First-principles data

Formula & Symmetry & Case & Theory & Result \\
\hline
Mg$_{3}$O$_{7}$Zn$_{4}$ & #8 & Cm ordering, 43% unlike pairs & MACE-MPA-0 (machine-learned potential) & energy measured from that of the Cm ordering with an unlike-pair fraction of 48% 1.115 meV per atom \\
InBN2 & R3 & - & r2SCAN+D3(BJ) & V/N 12.2 Å^3/atom \\